{"compound": "In5Al3N4As4", "space_group": "R3m", "method": "MS-B86bl", "remark": "doubtful: it includes the strain energy of another functional's geometry", "formation energy [eV per atom]": 0.00}
{"compound": "Mn3PbGe2", "space_group": "P6/mmm", "method": "PBEsol", "formation energy [eV per atom]": -0.02}
{"compound": "PdAl2", "space_group": "Fm-3m", "system": "at 16 GPa", "method": "HISS+SOC", "atomic volume [A^3/atom]": 15.4}
{"compound": "HfPd", "space_group": "P4/nmm", "system": "+3% biaxial strain in the (110) plane", "method": "PBEsol", "atomic volume [A^3/atom]": 18.4}
{"compound": "C10H4P2S2", "space_group": "#14", "method": "r²SCAN+D3(BJ)", "average distance from the P site to its first coordination shell [Å]": 1.553}
{"compound": "Co3Pt", "space_group": "#44", "method": "PBEsol+DMFT", "largest lasting magnetic moment of any d shell in the paramagnetic regime [μB]": 0.998, "largest equal-time local magnetic moment of any d shell [μB]": 1.698, "quasi-particle mass in units of the bare band mass": 2.431}
{"compound": "Sn4AgAu2", "space_group": "#166", "system": "pressure: 3 GPa", "method": "PBEsol", "atomic volume [A^3/atom]": 22.7}
{"compound": "USbBi", "space_group": "#129", "system": "under biaxial strain of +1.2% in the (001) plane", "method": "HISS", "density of states within about 0.4 eV of the Fermi energy [states/eV per atom]": 0.299, "largest local spin magnetic moment μ_spin [μB]": 2.058}